formula & case & method & remark & Fermi-contact hyperfine coupling a for silicon-29 [MHz] & ²⁹Si anisotropic hyperfine parameter b (with A∥ = a + 2b) [MHz] \\
\hline
c-elemental silicon & substitutional tellurium dopant adjacent to a substitutional germanium dopant, charge +1, spin 1/2, about C3v symmetry, nucleus: Si with 4 Si at 2.36 Å, 4.47 Å from the atom with the most spin, mean of 3 alike & HSE06 & probably depends on the cell's size; sensitive to the k-mesh; the isotropic part lacks core polarization & -15.2 & 0.10 \\
4H-carborundum & substitutional magnesium on the silicon site adjacent to substitutional gallium on the silicon site, 4H polytype, charge -1, spin 1, on the hexagonal site of Si and the quasi-cubic site of Si, about C1 symmetry, nucleus: Si with 4 C at 1.85 to 1.89 Å, 3.76 Å from the atom with the most spin & r2SCAN on HSE06 geometries & the ground state is unsure; the isotropic part lacks core polarization & 13.2 & 0.36 \\